Computed values

Compound; System; Functional; Remark; EB(Cl 2p3/2) (adsorbate-free surface E_vac = 0, calibrated to one experimental line) [eV]
hydroxylated (-111) surface of monoclinic HfO2 (2.3 terminal OH/nm², 2.3 bridging OH/nm², 2.3 H2O/nm²); Cl atom (bonded to Hf, and to Hf of the surface) of intact adsorbed HfCl4, coverage 0.76 per nm²; r²SCAN ΔSCF on r²SCAN+rVV10 geometries; "its lab check passed, but had no case like this; a bond of the surface opens"; 203.98